## TiZr₂GeO₈ (space group I4̄2m)
the study of doping limits (r²SCAN, against HSE06's band edges) results
p-type Fermi level limit above Ev: 1.86 eV